[HSE06+TS (on r²SCAN+rVV10's structures)] LiI·H₂O in Pmma, scheme: MBD-FI, parts: layers (remark: unreliable with an alkali metal): HSE06+TS exfoliation energy = 43.1 meV/Å^2
[r2SCAN meta-GGA] N1 Ti3 Zn1 in Cmcm, (130) slab (remark: on (130), with the saddle 0.67 eV below the gas): H₂O dissociation barrier starting from the gas-phase molecule at the r2SCAN level = 0.00 eV
[r²SCAN, against HSE06's band edges] AgCuGa2O4 in P-6m2, interstitial O: donor ionization energy ΔE_D from the conduction band edge = 0.90 eV, ionization energy of the deepest defect level, measured from the nearer band edge = 0.74 eV
[r2SCAN meta-GGA] tetragonal ZrOS in P4/nmm, neutral O vacancy: change in net magnetic moment per vacancy = 0.00 μB
[r2SCAN meta-GGA] Co1 Cu3 Ga6 in P3m1: volume per atom = 14.3 Å^3/atom
[r²SCAN+rVV10, against HSE06's band edges] As₂O₃ (arsenious oxide) in P2₁, interstitial hydrogen atom: ionization energy of the deepest defect level, measured from the nearer band edge = 1.92 eV, donor ionization energy ΔE_D from the conduction band edge = 1.92 eV, acceptor ionization energy = 2.48 eV, defect formation energy of interstitial hydrogen in the +1 charge state for E_F at the top of the valence band = -0.67 eV
[r2SCAN meta-GGA] LiIrSn2 in Cmcm: volumetric mass density = 9.02 g/cm3, formation energy with respect to competing phases = 38 meV per atom, E_coh = 4.15 eV/atom, density of states at the Fermi level = 0.35 per eV per atom
[r2SCAN meta-GGA] Mg3 Ni2 Si2 in Pbcm: volume per atom = 15.5 Å^3/atom
[r2SCAN meta-GGA] WN₂ (tungsten dinitride) in P6₄22, (101̄3) slab (remark: may be polar): specific surface energy = 1.61 J/m²
[B3LYP] Ba8 Bi8 In8 O48 Sr7 Zr1 in P1: volumetric mass density = 7.02 g/cm3, formation energy with respect to competing phases = 46 meV per atom
[r2SCAN meta-GGA] N4 Y3 Zr2 in C2/m: surface energy of the most stable facet and termination in the N-rich limit = 1.26 J/m²
[r2SCAN meta-GGA] ordered Sn₀.₅Si₀.₅S₂ in I4̄: volumetric mass density = 2.98 g/cm3, formation energy with respect to competing phases = 33 meV per atom, E_coh = 3.88 eV/atom
[r2SCAN meta-GGA] Ir3 Li1 Ti2 in P3̄m1, (123̄2) slab: specific surface energy = 2.75 J/m²
[the study of doping limits (r²SCAN, against HSE06's band edges)] La1 Nb1 O6 Te1 in P1̄: CBM energy minus n-type Fermi-level pinning energy = 1.90 eV
[a learned potential, on slabs that it relaxed and DFT didn't] NbV4Ni4P4 in I4/m, face: (0 0 1): average surface energy of the equilibrium crystal shape from slabs relaxed with a machine-learned potential rather than DFT = 2.42 J/m², area fraction of the dominant facet family in the Wulff shape (MLIP-relaxed slabs, no DFT relaxation) = 24 %, flatness of the Wulff construction from slabs optimized with a machine-learned interatomic potential and not with DFT = 1.01, Wulff shape elongation (MLIP-relaxed slabs, no DFT relaxation) = 1, sphericity of the equilibrium crystal shape from slabs relaxed with a machine-learning potential rather than DFT = 0.96, proportion of the equilibrium habit covered by {001} faces, based on MLP-relaxed slabs without DFT re-relaxation = 2.4 %
[HSE06 hybrid DFT] NaCr3O8 in C2/m: net magnetic moment μ = 0.00 Bohr magnetons per atom
[r2SCAN meta-GGA] Ni2Pt3 in I4/mmm, (105) surface, slab: large: H adsorption energy (r2SCAN) = -0.51 eV, S adsorption energy (r2SCAN) = -1.71 eV, difference in adsorption energies (H minus S) at the r²SCAN level = 1.20 eV
[r²SCAN+rVV10] As3 Ga1 Ge1 Zn1 in Cm: formation energy from the elements = -0.28 eV/atom
[r2SCAN meta-GGA] Sb1 Sn1 Ti4 in P6̄m2: shear elastic modulus = 51 GPa, Young's modulus of elasticity = 133 GPa
[r²SCAN+rVV10] Nb5 Se4 in I4/m: formation energy from the elements = -0.82 eV/atom
[r2SCAN meta-GGA] Rh2 Sc3 Y2 in C2/m (remark: the magnetic order is undecided): net magnetic moment μ = 0.13 Bohr magnetons per atom
[r²SCAN+rVV10] Li1 Mg1 Pd1 Sb1 in F4̄3m, (100) slab: workfunction = 4.00 eV
[DFT (PBEsol)] γ-titanium monoaluminide in P4/mmm: volumetric mass density = 3.94 g/cm3, formation energy with respect to competing phases = -23 meV per atom, density of states at the Fermi level = 0.90 per eV per atom [lab value: TiAl (γ, P4/mmm): density = 3.7 g/cm³]
[r2SCAN meta-GGA] Al8 Ho2 Ni1 in P4/mmm: shear elastic modulus = 74 GPa, Young's modulus of elasticity = 176 GPa